Simulation summary

orthorhombic GaCdCuCs2S4 (Ima2, orthorhombic)
functional: r2SCAN meta-GGA
mass per unit volume: 4.48 g cm⁻³
energy relative to the most stable decomposition products: 33 meV atom⁻¹
cohesive energy (E_coh): 3.35 eV per atom

monoclinic ordered Sn0.5Ge0.5S (P21/m, monoclinic)
functional: r2SCAN+rVV10
mass per unit volume: 3.93 g cm⁻³
energy relative to the most stable decomposition products: 178 meV atom⁻¹
cohesive energy (E_coh): 3.66 eV per atom
D(EF): 0.12 per eV per atom

orthorhombic Bi2InNaCs2 (Ibam, orthorhombic)
functional: r2SCAN+rVV10
mass per unit volume: 5.61 g cm⁻³
energy relative to the most stable decomposition products: -45 meV atom⁻¹
cohesive energy (E_coh): 2.30 eV per atom

tetragonal Mg23Sb3N3 (P4mm, tetragonal)
functional: r2SCAN meta-GGA
mass per unit volume: 2.87 g cm⁻³
energy relative to the most stable decomposition products: 30 meV atom⁻¹
cohesive energy (E_coh): 2.48 eV per atom
D(EF): 0.23 per eV per atom

1T-NiLi2O2
functional: r2SCAN+U
mass per unit volume: 4.18 g cm⁻³
energy relative to the most stable decomposition products: 0 meV atom⁻¹

scheelite-type W2SmNaO8 (I-4, tetragonal)
functional: r2SCAN meta-GGA
mass per unit volume: 7.08 g cm⁻³
energy relative to the most stable decomposition products: -35 meV atom⁻¹

tetragonal NiDySb2 (P4/nmm, tetragonal)
functional: r2SCAN meta-GGA
mass per unit volume: 8.73 g cm⁻³
energy relative to the most stable decomposition products: 66 meV atom⁻¹
D(EF): 0.57 per eV per atom

monoclinic Ni4LiO8 (C2/m, monoclinic)
functional: r2SCAN+U
mass per unit volume: 4.64 g cm⁻³
energy relative to the most stable decomposition products: 82 meV atom⁻¹

Zr6N7 (R-3)
functional: r2SCAN meta-GGA
mass per unit volume: 6.47 g cm⁻³
energy relative to the most stable decomposition products: 9 meV atom⁻¹
cohesive energy (E_coh): 7.07 eV per atom
D(EF): 0.24 per eV per atom

orthorhombic Th3As2Se (Immm, orthorhombic)
functional: r2SCAN+rVV10
mass per unit volume: 9.62 g cm⁻³
energy relative to the most stable decomposition products: 0 meV atom⁻¹
cohesive energy (E_coh): 6.31 eV per atom
D(EF): 0.61 per eV per atom

rhombohedral TaInTl2S2 (R3m, rhombohedral)
functional: r2SCAN+rVV10
mass per unit volume: 9.03 g cm⁻³
energy relative to the most stable decomposition products: 42 meV atom⁻¹
cohesive energy (E_coh): 4.29 eV per atom
D(EF): 0.34 per eV per atom

cubic ordered Mg0.125Zn0.875O (F-43m, cubic)
functional: r2SCAN meta-GGA
mass per unit volume: 5.37 g cm⁻³
energy relative to the most stable decomposition products: 23 meV atom⁻¹
cohesive energy (E_coh): 3.95 eV per atom

monoclinic AlWGe (C2/c, monoclinic)
functional: r2SCAN meta-GGA
mass per unit volume: 10.47 g cm⁻³
energy relative to the most stable decomposition products: 120 meV atom⁻¹
cohesive energy (E_coh): 5.12 eV per atom
D(EF): 0.47 per eV per atom

rhombohedral ScYLiNaSeS3 (R3m, rhombohedral)
functional: r2SCAN meta-GGA
mass per unit volume: 3.35 g cm⁻³
energy relative to the most stable decomposition products: 27 meV atom⁻¹
cohesive energy (E_coh): 4.79 eV per atom

Sb2PTe3I3 (P31m)
functional: rev-vdW-DF2
mass per unit volume: 5.55 g cm⁻³
energy relative to the most stable decomposition products: 43 meV atom⁻¹

cubic Rb2Si2O5 (P-43m, cubic)
functional: r2SCAN meta-GGA
mass per unit volume: 3.11 g cm⁻³
energy relative to the most stable decomposition products: 72 meV atom⁻¹
cohesive energy (E_coh): 5.44 eV per atom
experimental value: Rb2Si2O5 (amorphous): density 3.275 g/cm³

PtGe2 (Fm-3m)
functional: r2SCAN meta-GGA
mass per unit volume: 10.37 g cm⁻³
energy relative to the most stable decomposition products: 66 meV atom⁻¹
cohesive energy (E_coh): 4.74 eV per atom
D(EF): 0.37 per eV per atom

rhombohedral Bi3LiTe2 (R-3m, rhombohedral)
functional: r2SCAN+rVV10
mass per unit volume: 7.66 g cm⁻³
energy relative to the most stable decomposition products: 28 meV atom⁻¹
cohesive energy (E_coh): 2.76 eV per atom
D(EF): 0.03 per eV per atom

cubic SnPdTh (F-43m, cubic)
functional: r2SCAN meta-GGA
mass per unit volume: 9.75 g cm⁻³
energy relative to the most stable decomposition products: -116 meV atom⁻¹
cohesive energy (E_coh): 5.39 eV per atom

pseudowollastonite-type SrGeO3 (C2/c, monoclinic)
functional: r2SCAN meta-GGA
mass per unit volume: 4.33 g cm⁻³
energy relative to the most stable decomposition products: -35 meV atom⁻¹
cohesive energy (E_coh): 5.36 eV per atom
experimental value: SrGeO3 (triclinic, P-1): density 4.47 g/cm³ (direct density measurement)

cubic Al3Ir8Sc4Si (Pm-3m, cubic)
functional: r2SCAN meta-GGA
mass per unit volume: 12.80 g cm⁻³
cohesive energy (E_coh): 6.55 eV per atom
D(EF): 0.42 per eV per atom

LaCuO3 (R-3c)
functional: r2SCAN meta-GGA
mass per unit volume: 7.24 g cm⁻³
cohesive energy (E_coh): 5.54 eV per atom

hexagonal ordered W0.5Mo0.5Se2 (P-6m2, hexagonal)
functional: r2SCAN+rVV10
mass per unit volume: 7.98 g cm⁻³
energy relative to the most stable decomposition products: 1 meV atom⁻¹
cohesive energy (E_coh): 4.89 eV per atom

CuAu-I Ga0.5Al0.5As
functional: r2SCAN meta-GGA
mass per unit volume: 4.48 g cm⁻³
energy relative to the most stable decomposition products: 4 meV atom⁻¹
cohesive energy (E_coh): 3.58 eV per atom